DFT results

crystal & symmetry & theory & static dielectric constant \\
\hline
BeZn3Te4 & P-43m & DFT (r2SCAN) & 10.0 \\
rhombohedral Na$_{2}$SnTeO$_{6}$ & R3, No. 146 & DFT (PBEsol) & 8.1 \\